Calculated properties

the sublimation Al2(C7H10NO)2(Me)4(s) → Al2(C7H10NO)2(Me)4(g) (C7H10NO has SMILES [O-]N=C1CC2CCC1C2), molecular crystal, space group C2/c, 2 formula units per primitive cell; rev-vdW-DF2 (remark: this method missed its lab check on differences between like compounds; this functional's sublimation energies depend on the pseudopotentials); static sublimation energy (no vibrations): 153.7 kJ/mol; sublimation enthalpy at 298 K (estimated as the static energy minus 2RT): 148.8 kJ/mol; energy to separate the crystal into unrelaxed molecules: 160.8 kJ/mol; energy change of a free molecule on relaxing from its shape in the crystal: -7.1 kJ/mol
solid-phase Cr(C6H6)(CO)3, molecular crystal, space group P21/m, 2 formula units per primitive cell; r2SCAN-D4//rev-vdW-DF2 (remark: the same calculation in rev-vdW-DF2 missed its lab check on differences between like compounds); static sublimation energy (no vibrations): 101.0 kJ/mol; sublimation enthalpy at 298 K: 94.6 kJ/mol; D4 dispersion part of the static sublimation energy: 48.7 kJ/mol
sublimation 1/2 In2(OtBu)6(s) → InC12H27O3(g), molecular crystal, space group P-1, 1 formula unit per primitive cell, an ordered model of a disordered crystal; r2SCAN+rVV10//rev-vdW-DF2 (remark: the same calculation in rev-vdW-DF2 missed its lab check on differences between like compounds); static sublimation energy (no vibrations): 192.7 kJ/mol; sublimation enthalpy at 298 K: 187.9 kJ/mol
solid Ga(hfac)(Me)2, molecular crystal, space group I41/a, 8 formula units per primitive cell, hypothetical packing copied from the In analogue, an ordered model of a disordered crystal; r2SCAN+rVV10//rev-vdW-DF2 (remark: the same calculation in rev-vdW-DF2 missed its lab check on differences between like compounds); static sublimation energy (no vibrations): 81.8 kJ/mol; sublimation enthalpy at 298 K (estimated as the static energy minus 2RT): 76.9 kJ/mol
sublimation Al2(C7H16NO2)2(Me)4(s) → Al2(C7H16NO2)2(Me)4(g) (C7H16NO2 has SMILES COCCNCC(C)(C)[O-]), molecular crystal, space group P-1, 2 formula units per primitive cell; PBE0-D4//rev-vdW-DF2 (remark: the same calculation in rev-vdW-DF2 missed its lab check on differences between like compounds); static sublimation energy (no vibrations): 124.9 kJ/mol; sublimation enthalpy at 298 K (estimated as the static energy minus 2RT): 119.9 kJ/mol; D4 dispersion part of the static sublimation energy: 133.7 kJ/mol
sublimation 1/2 Ga2(C6H14NO)2(tBu)4(s) → GaC14H32NO(g) (C6H14NO has SMILES CC(C)(C)NCC[O-]), molecular crystal, space group P21/c, 2 formula units per primitive cell; r2SCAN+rVV10//rev-vdW-DF2 (remark: the same calculation in rev-vdW-DF2 missed its lab check on differences between like compounds); static sublimation energy (no vibrations): 109.8 kJ/mol; sublimation enthalpy at 298 K (estimated as the static energy minus 2RT): 104.8 kJ/mol
solid Zr(C5Me5)(C7H15N2)(Me)2 (C7H15N2 has SMILES CCN=C[N-]C(C)(C)C), molecular crystal, space group P21/c, 4 formula units per primitive cell, an ordered model of a disordered crystal; r2SCAN-D4//rev-vdW-DF2 (remark: the same calculation in rev-vdW-DF2 missed its lab check on differences between like compounds); static sublimation energy (no vibrations): 114.8 kJ/mol; sublimation enthalpy at 298 K (estimated as the static energy minus 2RT): 109.8 kJ/mol; D4 dispersion part of the static sublimation energy: 77.6 kJ/mol
solid In(C9H19N2)2Cl (C9H19N2 has SMILES CCC(=NC(C)C)[N-]C(C)C), molecular crystal, space group C2/c, 2 formula units per primitive cell, hypothetical packing copied from the Al analogue; r2SCAN+rVV10//rev-vdW-DF2 (remark: the same calculation in rev-vdW-DF2 missed its lab check on differences between like compounds); static sublimation energy (no vibrations): 136.3 kJ/mol; sublimation enthalpy at 298 K (estimated as the static energy minus 2RT): 131.3 kJ/mol
the sublimation W2Br8S2(s) → W2Br8S2(g), molecular crystal, space group P21/c, 2 formula units per primitive cell; r2SCAN+rVV10//rev-vdW-DF2 (remark: the same calculation in rev-vdW-DF2 missed its lab check on differences between like compounds); static sublimation energy (no vibrations): 163.1 kJ/mol; sublimation enthalpy at 298 K: 158.1 kJ/mol
sublimation In2(C2H6NO)2(Me)4(s) → In2(C2H6NO)2(Me)4(g) (C2H6NO has SMILES CN(C)[O-]), molecular crystal, space group P21/c, 2 formula units per primitive cell, hypothetical packing copied from the Ga analogue; PBE0-D4//rev-vdW-DF2 (remark: the same calculation in rev-vdW-DF2 missed its lab check on differences between like compounds; the real compound may be bridged, and far less volatile); static sublimation energy (no vibrations): 100.9 kJ/mol; sublimation enthalpy at 298 K: 96.0 kJ/mol; D4 dispersion part of the static sublimation energy: 102.0 kJ/mol
sublimation 1/2 Zr2(dmap)2(OiPr)6(s) → ZrC14H33NO4(g), molecular crystal, space group P-1, 2 formula units per primitive cell, an ordered model of a disordered crystal; rev-vdW-DF2 (remark: this method missed its lab check on differences between like compounds; this functional's sublimation energies depend on the pseudopotentials); static sublimation energy (no vibrations): 165.2 kJ/mol; sublimation enthalpy at 298 K (estimated as the static energy minus 2RT): 160.2 kJ/mol
solid Ta(C2H6Te)Cl5 (C2H6Te has SMILES C[Te]C), molecular crystal, space group Cmc21, 2 formula units per primitive cell; r2SCAN-D4//rev-vdW-DF2 (remark: the same calculation in rev-vdW-DF2 missed its lab check on differences between like compounds); static sublimation energy (no vibrations): 90.9 kJ/mol; sublimation enthalpy at 298 K: 86.0 kJ/mol; D4 dispersion part of the static sublimation energy: 51.1 kJ/mol